Calculated properties

HfO2 (space group Pca21), Ti on Hf's site, charge +2, spin 1, about C1 symmetry, nucleus: O with 3 Hf at 2.02 to 2.22 Å, 2.66 Å from the atom with the most spin; DFT-HSE06 (remark: a lower, rearranged state exists; the electron may be partly the host's own); isotropic ¹⁷O hyperfine coupling a -4.84 MHz; axial ¹⁷O hyperfine coupling b (A∥ = a + 2b) -4.66 MHz; quadrupole coupling eQVzz/h of ¹⁷O 2.03 MHz; field-gradient asymmetry η 0.52; net spin on the atom (in its Voronoi cell) 0.058 electrons; net s spin on the atom (in its PAW sphere) 0.002 electrons
sinoite (Si2N2O), Bi(Si) center, total magnetization (μB): 0 for q = +1, 1 for q = 0; HISS + one-dimensional multiphonon theory with HSE06 coupling (remark: such values missed their lab check badly, and real capture can be far faster); direct multiphonon capture cross-section at 300 K (hole capture at charge 0) 2.2e-18 cm²